First-principles data

We ran r2SCAN+rVV10 on tetragonal (P42/nmc) HfO2:Cd with Cd at a cation-site fraction of 3.12% and compensating V_O at an O-site fraction of 1.56% (zero stress, one Hf31CdO63 special quasirandom structure (SQS)) and found that its effective coordination number of Cd is 6.1, its mean bond length of Cd is 2.297 Å, its effective coordination number of Hf is 6.5, its mean bond length of Hf is 2.133 Å, its effective coordination number of O is 3.3 and its mean bond length of O is 2.135 Å.